bare (10-10) face of hexagonal wurtzite ZnO, reaction Zn* + 2 iPrOH(g) → Zn vacancy holding 2 H + Zn(OiPr)2(g) at a top Zn atom (originally bonded to 3 O), simulation cell with a 1.34 nm² cross-section parallel to the surface | HSE06-D3(BJ)//r2SCAN+rVV10 (remark: r2SCAN+rVV10 missed its lab check on which materials etch) | overall reaction energy per atom removed 0.90 eV
amorphous InGaZnO4, O vacancy (charge +1; the missing O was bonded to 1 In and 3 Zn; nearest metals Zn at 1.9 Å, Zn at 2.0 Å, In at 2.2 Å, Zn at 2.4 Å and Ga at 3.4 Å) | HSE (remark: not checked against measurements; a learned potential made the glass; it may ionize in a larger cell) | energy relative to the mean of the two neighbouring charge states (positive if this form is never stable) 0.14 eV
Al(CH3)ClI on the Al/Sc-terminated (111) surface of Al3Sc | rev-vdW-DF2 (remark: some starts fell apart, so it may be short-lived) | C-H bond length within the adsorbate 1.10 Å | Al-Cl bond length within the adsorbate 2.26 Å | Al-I bond length within the adsorbate 2.85 Å
model SiOCH: methylated a-SiO2, 2.8 Si-CH3 nm⁻², 1.4 OH nm⁻², RuO4 adsorbed on a full inhibitor layer of butyl(dimethylamino)dimethylsilane (bound by SiMe2(nBu)(NMe2) + H* → SiC6H15* + C2H7N; 0.7 per nm²), cell footprint 1.45 nm² | r2SCAN+rVV10 (remark: not checked against measurements; one patch of a glass that a learned potential made; the slab may have a lower form) | molecular adsorption energy (negative if bound) -0.52 eV
amorphous multicomponent oxide with In, Ga and Zn cations in a mole ratio of 4:2:3, O atom (bonded to 2 In and 2 Zn at 1.93 to 2.24 Å), defect-free, melt-quenched sample 2 | LAK on r2SCAN geometries (remark: such values missed their lab check; a learned potential made the glass; the sign means little, as η is near 1) | quadrupole coupling C_Q of ¹⁷O -1.97 MHz
gaseous trimethoxyphosphine (P(OMe)3), C atom (bonded to 3 H and O; one of 3 alike), isolated molecule | HSE06 ΔSCF on r2SCAN+rVV10 geometries | core-level C 1s binding energy (from the vacuum level, calibrated to one measured line) 292.36 eV | core-level C 1s binding-energy shift (relative to C bonded to 4 H in gaseous CH4) 1.52 eV
bare W(110), WCl5 adsorbed on a full inhibitor layer of butanethiol (bound by BuSH → C4H9* + S* + ½ H2; 2.7 per nm²), less one molecule per cell,, 1.48 nm² cell | transition-state theory on optB88-vdW//r2SCAN+rVV10 (remark: not checked against measurements; with estimated vibrations) | Arrhenius activation energy of molecular desorption (400 °C) 4.45 eV | log10 of the rate constant of molecular desorption in s⁻¹ (250 °C) -25.3 | log10 of the rate constant of molecular desorption in s⁻¹ (400 °C) -15.7 | log10 of the rate constant of molecular desorption in s⁻¹ (550 °C) -9.7
amorphous SiOCN with 11 at.% H (Si40O40N18C10H14 model), reaction Si-O + NH3 → Si-NH2 + H-O of one molecule with one Si-O bond, site selected as typical, Si–O distance 1.62 Å, first shell of 3 O and 1 N for the attacked Si and 2 Si for the leaving O, Si–O–Si = 120° | r2SCAN+rVV10 (remark: this method missed its lab check on reaction energies; the glass is a bond-switching model; the attacked bond doesn't fully break) | free energy of reaction (each gas at 1 bar, 25 °C) 2.10 eV | free energy of reaction (each gas at 1 bar, 400 °C) 2.73 eV | free energy of reaction (each gas at 1 bar, 900 °C) 3.52 eV
ZnO in the wurtzite structure with 2.08% of its O atoms removed without charge compensation, Zn48O47 cell at its equilibrium lattice parameters | GGA-PBEsol (remark: the same calculation in r2SCAN+rVV10 missed its lab check) | optical permittivity perpendicular to c 5.08 | optical permittivity along c 5.18
β-Si3N4 (P63/m), interstitial Ge, in the lowest form on its migration path | r²SCAN (remark: not checked against measurements) | lowest principal value of the elastic dipole (positive if it expands the crystal) (charge 0) 3.3 eV | middle principal value of the elastic dipole (positive if it expands the crystal) (charge 0) 10.1 eV | highest principal value of the elastic dipole (positive if it expands the crystal) (charge 0) 10.1 eV
hexagonal gallium nitride (#186), H interstitial at an a-type TED, Burgers vector 1/3⟨11-20⟩, line along [0001], glide plane (1-100), core structure: 5/7 ring, one defect per 10.4 Å of line | r²SCAN (remark: not checked against measurements) | transition level above the bulk valence band (0/-1, at the core) 1.58 eV | transition level above the bulk valence band (+1/-1, in the bulk) 2.22 eV
amorphous multicomponent oxide with In, Ga and Zn cations in a mole ratio of 3:1:1, O atom (bonded to 3 In; 3.34 Å from the defect) at an O vacancy holding two H (charge 0; as two H on metals; the missing O was bonded to 2 In and 2 Zn; nearest metals Zn at 1.9 Å, In at 2.2 Å, Zn at 2.5 Å, In at 2.5 Å and Zn at 3.0 Å) | r²SCAN (remark: not checked against measurements; a learned potential made the glass; with the core hole its sign may differ) | initial-state O 1s binding-energy shift (relative to its element's mean in the defect-free film) -0.40 eV | initial-state O 1s binding-energy shift (relative to the same atom without the defect) 0.02 eV
amorphous In-Zn oxide (In:Zn = 1:5), nearest metal to an H on metal at an O vacancy holding one H (charge +1) | r2SCAN ΔSCF (remark: not checked against measurements; a learned potential made the glass; some sites include a lasting rearrangement of the glass) | scatter (1σ) of the core-level Zn 2p binding-energy shift (over 5 sites where that is Zn) 0.17 eV
H2 on clean NiAl(110), undissociated, 1.08 molecules/nm² | RPBE | shortest bond from adsorbate H to surface Ni 1.66 Å
clean Ru(0001), reaction Ru(tmm)(CO)3 → C7H5O3Ru* + H* (by C-H scission; Ru(tmm)(CO)3 = tricarbonyl(trimethylenemethane)ruthenium) at a full inhibitor layer of methanesulfonic acid (bound by MeSO3H → CH3SO3* + ½ H2; 5.7 per nm²), 1.57 nm² supercell, gas pressure 10 Pa | transition-state theory on rev-vdW-DF2//r2SCAN+rVV10 (remark: not checked against measurements; a higher saddle may lie on the way; an inhibitor lifts off the surface, over an unknown barrier; includes a rearrangement of the surface; the inhibitors move aside, over an unknown barrier; with estimated vibrations) | log10 of the rate constant of the reaction from the adsorbed state in s⁻¹ (250 °C) -11.8
amorphous In-Ga-Zn oxide (In:Ga:Zn = 2:1:2), O atom (neighbours Ga at 1.83 Å (which has 3 O), In at 2.22 Å (5 O), In at 2.37 Å (6 O), In at 2.46 Å (6 O); 3.32 Å from the defect) at an O vacancy (charge +1; the missing O was bonded to 1 In and 2 Ga; nearest metals Ga at 1.7 Å, Ga at 1.9 Å, In at 2.6 Å, Ga at 3.1 Å and Zn at 3.4 Å) | HSE06 on r2SCAN geometries (remark: a learned potential made the glass; this form is never the stable one in HSE06) | net s spin on the atom (in its PAW sphere) 0.005 electrons | net p spin on the atom (in its PAW sphere) 0.060 electrons